Simulation summary

Calculations on Mg$_{3}$Pt$_{3}$CuZn$_{2}$ (P$\bar{6}$2m, hexagonal) with r2SCAN yield a ρ × λ (worst axis) of 15.3 ×10⁻¹⁶ Ω m². With r2SCAN, we obtain for YSc$_{3}$S$_{4}$ (Cmmm, orthorhombic) a ρ × λ (worst axis) of 10.5 ×10⁻¹⁶ Ω m². Calculations on SrPuGe (P4/nmm) with r2SCAN yield a ρ × λ (worst axis) of 85.5 ×10⁻¹⁶ Ω m² and a current spin polarisation P of 100 %. With r2SCAN, we obtain for WNiPd (Cmcm) a ρ × λ (worst axis) of 16.8 ×10⁻¹⁶ Ω m². Calculations on Ti3Fe8In (R3m) with r2SCAN yield a ρ × λ (worst axis) of 23.4 ×10⁻¹⁶ Ω m² and a current spin polarisation P of 34 %. With r2SCAN, we obtain for Zr$_{3}$RhPt$_{2}$ZnIn$_{2}$ (Amm2, orthorhombic) a ρ × λ (worst axis) of 44.9 ×10⁻¹⁶ Ω m². With r2SCAN, we obtain for CrPa8S17 (C2/m) a ρ × λ (worst axis) of 271 ×10⁻¹⁶ Ω m² and a current spin polarisation P of 100 %. With r2SCAN, we obtain for LaY$_{2}$Pt$_{2}$AgIn$_{3}$ (Amm2, orthorhombic) a ρ × λ (worst axis) of 42.1 ×10⁻¹⁶ Ω m². Calculations on Zr$_{2}$FeZn$_{3}$ (R$\bar{3}$m, rhombohedral) with r2SCAN yield a ρ × λ (worst axis) of 18.0 ×10⁻¹⁶ Ω m² and a current spin polarisation P of 37 %. Calculations on NbPd$_{6}$Cu (P4/mmm, tetragonal) with r2SCAN yield a ρ × λ (worst axis) of 14.5 ×10⁻¹⁶ Ω m². Calculations on Sc3PtCu2 (P-3m1) with r2SCAN yield a ρ × λ (worst axis) of 12.9 ×10⁻¹⁶ Ω m². With r2SCAN, we obtain for Pd$_{14}$AgZn (Amm2, orthorhombic) a ρ × λ (worst axis) of 13.1 ×10⁻¹⁶ Ω m² and a current spin polarisation P of 6 %.